Calculated properties

formula  symmetry  case  method  remark  result
CuCl surface with (110) orientation  -  reaction CuBr* → Cu vacancy + CuBr(g) at a top Cu atom (originally bonded to 3 Cl), 1.60 nm² surface cell  r²SCAN+rVV10  not checked against measurements; the whole slab distorted, so it may not be the real surface  desorption energy of the etch product 3.06 eV
amorphous mixed oxide of indium, gallium and zinc in the atomic proportions 1:3:6  -  O atom (neighbours Ga at 1.87 Å (which has 4 O), Zn at 2.01 Å (4 O), Zn at 2.06 Å (4 O), In at 2.15 Å (5 O)), no defects, quench #8, broadening = 1 eV, energy calibrated to expt. ZnO peak  r²SCAN with a full core hole  such values missed their lab check; a learned potential made the glass  onset of the O K-edge absorption (where the cross-section reaches 0.25 Mb) 532.68 eV; centroid of the O K-edge absorption (over 528 to 548 eV) 538.78 eV; peak energy of the O K-edge absorption (1st of 4 peaks) 534.6 eV; peak energy of the O K-edge absorption (2nd of 4 peaks) 539.3 eV; peak energy of the O K-edge absorption (3rd of 4 peaks) 541.9 eV; peak energy of the O K-edge absorption (4th of 4 peaks) 545.4 eV
hydroxylated (001) surface of monoclinic HfO2 with 7.6 bridging OH groups per nm²  -  band of the O-H stretch of OH bonded to two Hf (one mode per cell) at the reacting site before the step O-H* + (O)2HfCl2* → (O)3HfCl* + HCl (earlier: HfCl4 binds at O-H and loses Cl as HCl, then the grafted group loses Cl as HCl to another O-H; one surface proton had also moved), cell area 1.1 nm²  PBEsol  -  mean length of the stretching bonds 0.972 Å
polar orthorhombic (Pca21) ZrO2 with Si on 3.12% of the cation sites and Ti on 3.12% of the cation sites  -  stress-free, one quasi-random Zr30SiTiO64 cell, uniform polarization reversal with the polar and spacer layers swapping roles  r²SCAN+rVV10  not checked against measurements; the polar phase is strongly distorted; the path passes a structure below both polar states  switching barrier 0.7 meV per formula unit
pristine Mo(110) surface  -  reaction Cu(acac)2 → Cu(acac)* + acac* (dissociative adsorption), 1.12 nm² surface cell  r²SCAN+rVV10  this method missed its lab check on barriers; a higher saddle may lie on the way; a lower path may exist; crowded by its periodic images; the saddle covers only a later part of the step; the saddle covers only part of the step; the saddle may be that of another motion  reverse barrier 0.60 eV
hydroxylated α-quartz SiO2(10-10) with 7.6 vicinal silanols nm⁻²  -  etch step (*O)3SiF + HF(g) + HF(g) → (*O)2SiF2 + *OH + HF(g) (HF breaking the Si-O back bond, with a second HF as the proton's relay), 1.31 nm² surface cell  r²SCAN+rVV10  the reference surface relaxed to a lower form  length of the new Si-F bond in the product 1.56 Å; length of the new O-H bond in the product 0.97 Å
Ru(acac)3 on Ru(0001) with 23.9 preadsorbed B atoms per nm²  -  1.59 nm² cell, acac: acetylacetonate  optB88-vdW//rev-vdW-DF2  the same calculation in rev-vdW-DF2 missed its lab check on clean surfaces; the search may have missed a lower arrangement of the layer  adsorption energy (negative if bound) -1.98 eV; change in adsorption energy from the clean surface (positive if weaker) 1.10 eV
amorphous In-Ga-Zn oxide (In:Ga:Zn = 1:2:1)  -  O atom (neighbours Ga at 1.90 Å (which has 4 O), Ga at 1.94 Å (4 O), Zn at 2.11 Å (4 O), In at 2.39 Å (5 O)), defect-free, quenched sample 6, 1 eV broadening, energy scale calibrated to ZnO's measured peak  r²SCAN with a full core hole  such values missed their lab check; a learned potential made the glass  onset of the O K-edge absorption (where the cross-section reaches 0.25 Mb) 532.51 eV; centroid of the O K-edge absorption (over 528 to 548 eV) 538.50 eV; peak energy of the O K-edge absorption (1st of 2 peaks) 534.4 eV; peak energy of the O K-edge absorption (2nd of 2 peaks) 538.5 eV
GaN:B (P63mc, [B] = 1.2×10²¹ cm⁻³, 2.78% of Ga sites)  -  periodic dopants in charge state q = 0, undoped lattice parameters from r2SCAN, w/o SOC  TASK on r²SCAN geometries  the same calculation in HSE06 missed its lab check  computed change in the band gap on doping (between the host-like band edges) -0.065 eV
hydroxylated monoclinic ZrO2(-111), with 4.5 bridging OH per nm²  -  C atom (bonded to 2 H, N and C; one of 4 alike) of intact adsorbed SiH2(NEt2)2, coverage 0.75 per nm²  r²SCAN ΔSCF on r²SCAN+rVV10 geometries  its lab check passed, but had no case like this; a bond of the surface opens  core-level C 1s binding energy (from the vacuum level of the adsorbate-free surface, calibrated to one measured line) 289.93 eV
initially bare Cu(110), then modified (added Cl: 8.4 per nm²)  -  recoil ejection of Cu from the surface, kick along the outward normal to the Cu atom, which has 7 Cu-Cu and 2 Cu-Cl bonds to the surface and lies 1.82 Å below the highest atom, 0.72 nm² cell at 0 K, one trajectory after a recoil of 6.24 eV, the departing fragment being the kicked atoms with any ligands that hung on them, less any that have broken away  r²SCAN molecular dynamics  -  greatest force pulling the departing fragment back 2.72 eV/Å; rise of the departing fragment at the greatest force 4.73 Å
c-boron monophosphide  -  substitutional Ir on the B site  r2SCAN  -  distance from the Ir atom to its nearest neighbour, P (charge 0) 2.14 Å; displacement of the Ir atom from the lattice site (charge 0) 0.26 Å; distance from the Ir atom to its nearest neighbour, P (charge -1) 2.16 Å; displacement of the Ir atom from the lattice site (charge -1) 0.27 Å
molybdenite (molybdenum(IV) sulfide)  P6_3/mmc, #194  O–Se defect pair (O_S–Se_S), 2H polytype, experimental lattice parameters, 0 charge state, C1-symmetric  HSE06  -  mean distance from O to 3 Mo neighbours (for the defect's O) 2.052 Å
hydroxylated (0001) surface of α-Al2O3 with a bridging OH density of 15.3 nm⁻²  -  reaction (O)2AlEt* + H2O → (O)2Al(OH)* + C2H6 (co-reactant's ligand exchange; following O-H* + AlEt3 → O-AlEt2* + C2H6 and then O-H* + O-AlEt2* → (O)2AlEt* + C2H6; the grafted Al is bonded to two O and one OH of the surface), 1.37 nm² surface cell  transition-state theory on RPBE//r²SCAN+rVV10  r2SCAN+rVV10 missed its lab check on barriers  log10 of the rate of crossing the barrier in s⁻¹ (from the gas at 1 Torr, per free site, 100 °C) -8.3; log10 of the rate of crossing the barrier in s⁻¹ (from the gas at 1 Torr, per free site, 200 °C) -5.9; log10 of the rate of crossing the barrier in s⁻¹ (from the gas at 1 Torr, per free site, 300 °C) -4.4; log10 of the rate of crossing the barrier in s⁻¹ (from the gas at 1 Torr, per free site, 400 °C) -3.3; log10 of the rate constant of crossing the barrier in s⁻¹ (from the adsorbed state, 100 °C) -0.6; log10 of the rate constant of crossing the barrier in s⁻¹ (from the adsorbed state, 200 °C) 2.2
gas-phase reaction Rh(EtCp)(CO)2 + OH ⟶ Rh(cyclo[C(CHCH3)CHCHCHCH])(CO)2 + H2O, an abstraction  -  -  ωB97X-D3(BJ)  -  Hirshfeld charge on the Rh in the first product 0.21 e; O-H distance (new bond in the second product) 0.96 Å; O-H Mayer bond order (new bond in the second product) 1.00; Hirshfeld charge on the O in the second product -0.33 e
first saddle point on the reaction path for Si–O bond rupture by HF in water-solvated Si(GeH3)3-OH (cluster model for SiGe)  -  3 further explicit waters, etchant at 1 mol/L, associative path; at this point: Si-F forms and 2 H transfers  ωB97M-V/SMD//B3LYP-D4  -  Si-O Wiberg bond order (bond to the leaving group) 0.68; intrinsic atomic orbital charge on the central Si 0.82 e; intrinsic atomic orbital charge on the leaving O -0.86 e; Si-F Wiberg bond order (forming bond) 0.30
(110) face of silicon with F at a coverage of 9.6 nm⁻² substituting for H in an original termination of one H per outermost atom  -  recoil ejection of F from the surface, momentum imparted along the outward normal to F lying 0.05 Å below the uppermost atom and held to the surface by 1 F-Si bond, 1.25 nm² surface cell at 0 K  r2SCAN  this method missed its lab check on differences between elements' cohesive energies  frozen-atom removal energy (to take neutral F far away with every atom frozen) 5.64 eV
Ga on Si's site near the interface of amorphous SiO2 on amorphous InGaZnO4 (model 2)  -  1.6 Å into the amorphous SiO2 from interface 1, at a site bonded to 4 O  HISS  one site in one model; shallow levels aren't counted  stable charge across the gap of amorphous InGaZnO4 -1 e
amorphous Ga-Zn oxide (Ga:Zn = 5:1)  -  Zn atom (bonded to 3 O at 1.88 to 2.00 Å), defect-free, quenched sample 6  HSE06 on r²SCAN geometries  such values missed their lab check; a learned potential made the glass  quadrupole coupling C_Q of ⁶⁷Zn 37.5 MHz
amorphous mixed oxide of indium, gallium and zinc in the atomic proportions 1:4:1  -  random atom, no defects introduced  LAK ΔSCF on r²SCAN geometries  not checked against measurements; a learned potential made the glass  core-level Zn 2p binding-energy shift (relative to its element's mean in the defect-free film, mean over the 9 sites where it's bonded to 4 O) 0.01 eV; core-level Zn 2p binding-energy shift (relative to its element's mean in the defect-free film, mean over the 7 sites where it's bonded to 5 O) -0.10 eV
Y2O3 (amorphous)  -  one He atom, min.-energy site, 1 cell, d(center–nearest atom) = 1.78 Å in pristine glass, min. contact d(He···O) = 2.42 Å  PBE0-D3(BJ) on r²SCAN+rVV10 geometries  not checked against measurements; a learned potential made the glass; bonds of the glass change; counted from a lower form of the glass  solution energy (from the free gas, negative if bound) 0.21 eV
the reaction AlH(CH3)2* → Al(CH3)2* + H* on Al-terminated Al3Ti(110) precovered with 15.0 F per nm²  -  1.4 nm² cell  RPBE//rev-vdW-DF2  the layer has a lower arrangement that the search missed; the saddle has no imaginary mode on a rigid slab; the surface itself rearranges; may include a further rebuilding of the surface; it binds differently on the clean surface  energy of the transition state less that on the clean surface, both relative to the gas 0.44 eV
C-doped GaSb (F-43m, 2.7×10²⁰ cm⁻³, 1.56% of Ga sites substituted)  -  periodically arranged neutral impurities, cell dimensions from r2SCAN+rVV10 for the undoped crystal, no spin-orbit interaction  r2SCAN  not checked against measurements  shift of the valence band edge on doping (aligned at the host's cores) -0.016 eV; spectral weight kept by the valence band edge 98 %; share of the valence band edge on C 0.3 %
amorphous InZnO_x (In/Zn = 1/5)  -  Zn atom (bonded to 4 O; 3.32 Å from the defect) at an O vacancy (charge +2; the missing O was bonded to 4 Zn; nearest metals Zn at 1.9 Å, Zn at 2.2 Å, Zn at 2.5 Å, Zn at 2.5 Å and Zn at 3.3 Å)  HSE06 on r²SCAN geometries  such values missed their lab check; a learned potential made the glass  quadrupole coupling C_Q of ⁶⁷Zn -7.8 MHz